Calculated properties

* Al4GaPAs4 (space group No. 44), (100) face, 8.0 Å slab: PBEsol specific surface energy 0.81 J/m²
* Pd2NbZr3 (space group No. 123), (101) face, 12.7 Å slab: LDA (remark: doubtful: it includes the strain energy of another functional's geometry) specific surface energy 2.40 J/m²